DFT results

## CuAuSn [F-43m, cubic], (110) facet, 4.3 Å thick film
DFT-PBEsol results
surface energy: 0.95 J/m²

## Nb3VRh4In2 [Amm2, orthorhombic]
HISS results
energy of mixing from V2Rh2In and Nb2Rh2In in the I4/mmm structure: 18.81 meV/atom

## RuIr4 [I4/m, tetragonal], (100) facet, 15.1 Å thick film
DFT (LDA) results
work function: 5.43 eV

## Tl2HfSe3 [P21/m, monoclinic], (010) facet, 4.0 Å thick film
DFT (LDA) results
calculated band gap: 1.80 eV

## HfNi6Si4 [P-6m2], neutral Ni-on-Si antisite (9-fold site), 33-atom cell, from the pure elements
r²SCAN+rVV10 results
remark: doubtful: it includes the strain energy of another functional's geometry
formation energy: 3.08 eV

## SrMg2SnSi [I4mm, tetragonal], antimony atom occupying a tin lattice site, 1 of 5 replaced
hybrid DFT (HSE06) results
density of states within about 0.4 eV of the Fermi level: 0.261 states/eV per atom

## CaCdNb4O12 [C2/m, monoclinic]
MACE-MPA-0 (machine-learned potential) results
volume: 13.7 Å³ per atom

## PtNi3Si2 [P4mm], neutral Si vacancy (next to 8 Ni and 1 Pt), 24-atom cell, from the pure elements
DFT (r2SCAN) results
formation energy: 3.21 eV

## Hf5Te4 [I4/m, tetragonal], (101) facet, 7.0 Å thick film
DFT-PBEsol results
density of states within about 0.2 eV of the Fermi level: 0.800 states/eV per atom

## SrAg2GeS4 [I222, orthorhombic]
PET-MAD-S 1.6 (machine-learned potential) results
bulk modulus: 44 GPa

## RuCo4Ni [Amm2, orthorhombic], (110) facet, 6.4 Å thick film
hybrid DFT (HSE06) results
calculated band gap: 0.00 eV

## BaLaAu2Zn2 [P-3m1, trigonal]
hybrid DFT (HSE06) results
density of states within about 0.4 eV of the Fermi level: 0.636 states/eV per atom